DFT results

compound & system & method & remark & tail tilt angle θ from the surface normal [°] \\
\hline
bare tetragonal SrTiO3(001), TiO2-ended & ordered monolayer of the thiol C4H10S (R-SH → RS* + H*, R = butyl, H* on a surface anion), 3.3 molecules per nm², 1 per cell & rev-vdW-DF2 & this kind of calculation missed its lab check; such tilts were far too large & 42 \\
bare ZrN(100) & ordered monolayer of the carboxylic acid C13H26O2 (R-COOH → RCOO* + ½ H2, R = dodecyl), 4.77 molecules per nm², 1 per cell & rev-vdW-DF2 & this kind of calculation missed its lab check; such tilts were far too large & 29 \\
hydroxylated α-Al₂O₃(11̄02) with terminal and bridging OH densities of 4.1 and 4.1 nm⁻² respectively & ordered monolayer of the aminosilane C10H17NSi (O-H* + R-SiMe2(NMe2) → O-SiMe2R* + HNMe2, R = phenyl), 2.05 molecules per nm², 1 per cell & rev-vdW-DF2 & this kind of calculation missed its lab check; such tilts were far too large & 74 \\
clean AlN(101̄0) surface & ordered monolayer of the carboxylic acid C12H22O2 (R-COOH → RCOO* + H*, R = undec-10-enyl, H* on a surface anion), 3.24 molecules per nm², 1 per cell & rev-vdW-DF2 & this kind of calculation missed its lab check; such tilts were far too large & 53 \\